Calculated properties

M-phase (P21/c) ZrO2 (010) film with 6 layers of metal ions and vacuum on both sides, 1 × (2 N replacing 3 O) per surface in a 27 Å² cell
functional: LDA on r2SCAN+rVV10 geometries
remark: not checked against measurements
specific surface energy (mean of both faces, relative to the crystal and free NH3 and H2O at 0 K): 4.83 J/m^2
excess energy over the bulk monoclinic (P21/c) polymorph and free NH3 and H2O molecules at 0 K: 1346.7 meV per cation
reaction energy per 3 O replaced by 2 N in the bare film, consuming NH3 and releasing H2O (negative if favorable): 5.437 eV